At the r2SCAN+rVV10 level, Nb3TiN3 (Immm) shows an E_form of -1.32 eV/atom. According to DFT (PBEsol), copper indium telluride (I-42d) (uniaxial strain ∥ [001]: -1.5%) has a strain energy per atom of 0.767 meV atom⁻¹ and a tension-positive uniaxial stress of -0.524 GPa. According to HSE06 hybrid DFT, Pd8SbP2 (C2/m) has a calculated band gap of 0.00 eV. At the DFT (PBEsol) level, MgSn4Te5 (I4/m) shows a lowest ω_opt(Γ) (< 0 if imaginary) of 42.05 1/cm. At the r2SCAN+D3(BJ) level, Sb2Ga2SSe5 (Cm) (uniaxial [001] strain of +1.5%, laterally clamped) shows a strain energy per atom of 1.157 meV atom⁻¹ and a tension-positive uniaxial stress of 1.089 GPa. According to PET-OMat-S (machine-learned potential), Pd3Pt3Si8 (P2/m) (remark: without LO-TO splitting) has an ω_max(Γ) of 367 1/cm. At the MACE-MPA-0+D3(BJ) (machine-learned potential) level, HfZrMoTiO8 (P222) (uniaxial strain ∥ [010]: -0.8%) shows an atomic volume of 10.8 Å^3/atom. According to HSE06 hybrid DFT, In2BiTe (P4/mmm) (remark: without LO-TO splitting) has an ω_max(Γ) of 118 1/cm.